CdSnSeTe (Pm, no. 6), at the lattice parameters of SnGeSeTe / HSE06 hybrid DFT / theoretical band gap: 0.00 eV
cubic double perovskite AlSr$_{2}$SbO$_{6}$ / GGA-PBEsol / theoretical band gap: 2.18 eV
wurtzite BeO, under biaxial strain of +0.5% in the (0001) plane / r2SCAN meta-GGA / theoretical band gap: 8.23 eV [expt.: unstrained BeO (P63mc): band gap 10.6 eV]
Ta$_{2}$NbTiSi$_{8}$ (C222, no. 21), under biaxial strain of -2.4% in the (010) plane / r2SCAN meta-GGA / theoretical band gap: 0.00 eV
KAgTa2O6 (R32) / GW (G0W0@PBE) / theoretical band gap: 3.41 eV
ZnAg$_{2}$Li$_{4}$Ge (R3m, no. 160), uniaxial strain ∥ [0001]: +0.75% / GGA-PBE / theoretical band gap: 0.00 eV
ordered Sn$_{0.5}$Ge$_{0.5}$O$_{2}$ (P$\bar{4}$2$_{1}$m, no. 113) / HSE06 hybrid DFT / theoretical band gap: 2.46 eV
ZnSiO$_{3}$ (C2/m, no. 12), uniaxial strain ∥ [010]: +3% / GGA-PBE / theoretical band gap: 2.67 eV